Calculated properties

(001) PdCaAs2 surface [#63], film 4.6 angstroms in thickness by r2SCAN => E_surf 0.53 J m-2
(10-10) AlCrTaC surface [#186], film 10.3 angstroms in thickness by r2SCAN (remark: doubtful: the reference from which the result counts may be unsound) => E_surf 2.54 J m-2